DFT results

r2SCAN predicts that Mo14NbTa (Cmmm, orthorhombic) has an Im ε_inter at ħω = 0.5 eV of 31, an Im ε_inter at ħω = 0.75 eV of 24, an Im ε_inter at ħω = 1 eV of 26, an Im ε_inter at ħω = 1.25 eV of 30, an Im ε_inter at ħω = 1.5 eV of 32 and an Im ε_inter at ħω = 2 eV of 29.